compound	system	theory	remark	per-atom atomisation energy of the adsorbed cluster into gas-phase atoms, leaving the clean slab [eV]
Sn3 supported on H-capped Si(111), with a single H atom per top-layer Si atom	lowest total energy among the structures sampled, no cluster-surface reaction	rev-vdW-DF2	the same calculation in r2SCAN+rVV10 missed its lab check; rests on an intact structure that is metastable against reacting with the surface; the program warned about an electronic state	2.13